{"formula": "pyrite-type PtN2", "xc": "DFT-r2SCAN", "atomic volume [Å^3/atom]": 9.3}
{"formula": "Mg2NiP2", "sg": "Immm", "xc": "r²SCAN+rVV10", "atomic volume [Å^3/atom]": 18.6}
{"formula": "AlScSiO5", "sg": "No. 2", "xc": "DFT-r2SCAN", "atomic volume [Å^3/atom]": 10.4}
{"formula": "WNiCu2S5", "sg": "No. 143", "xc": "r²SCAN+rVV10", "atomic volume [Å^3/atom]": 17.1}